Simulation summary

| Compound | System | Method | Remark | Ionisation energy [eV] |
|---|---|---|---|---|
| Sb2SeTe2 | nanosheet, two layers, parallel, Se over a deeper Te | PBE+D3(BJ) | doubtful | 4.44 |
| InGaS2 | sheet, two layers, parallel, S over a hollow | LDA | doubtful | 6.40 |
| indium(II) telluride | nanosheet, two layers, turned 180°, Te over a hollow | HSE | - | 5.28 |
| zirconium disulphide | nanosheet, two layers, parallel, S over a deeper S | PBE+D3(BJ) | - | 6.37 |
| tungsten(IV) sulfide | nanosheet, two layers, parallel, S over S | SCAN | - | 5.77 |
| SnSSe | nanosheet, two layers, turned 180°, Se over Se | PBE+D3(BJ) | doubtful | 6.35 |
| indium(II) selenide | nanosheet | PBE+D3(BJ) | - | 5.99 |
| molybdenum(IV) telluride | nanosheet, two layers, turned 180°, Te over a hollow | r2SCAN+rVV10 | - | 5.05 |
| cadmium difluoride | nanosheet, two layers, parallel, F over Cd | LDA | - | 9.01 |
| cadmium dichloride | nanosheet | HSE | - | 8.95 |
| WSeTe | nanosheet, two layers, turned 180°, Te over W | LDA | doubtful | 5.28 |
| platinum(IV) selenide | nanosheet, two layers, parallel, Se over Pt | WC | - | 5.13 |
| molybdenum(IV) selenide | nanosheet, two layers, turned 180°, Se over a hollow | PBE+D2 | - | 5.08 |
| MoSSe | nanosheet, two layers, parallel, Se over S | r²SCAN | doubtful | 6.21 |
| WSSe | nanosheet, two layers, parallel, S over Se | LDA | doubtful | 4.69 |
| PtSSe | nanosheet | LDA | doubtful | 6.54 |
| BiSbSeTe2 | nanosheet, two layers, parallel, Te over Te | PBE+D3(BJ) | doubtful | 4.89 |
| InSbSe2Te | nanosheet, two layers, turned 180°, Te over Se | PBE+D4+SOC | doubtful | 5.55 |
| GeSb2STe3 | nanosheet | HSEsol | doubtful | 4.75 |
| ZrSSe | nanosheet, two layers, turned 180°, Se over Zr | GGA-PBE | doubtful | 5.75 |
| stannic sulfide | nanosheet, two layers, parallel, S over S | PBE+D3(BJ) | - | 6.72 |
| BiSbTe3 | nanosheet, two layers, turned 180°, Te over Te | PBE+D3(BJ) | doubtful | 4.95 |
| SnZnSe2 | sheet, two layers, parallel, Se over Se | PBE+D3 | doubtful | 6.16 |
| MoSTe | nanosheet | r²SCAN | doubtful | 4.57 |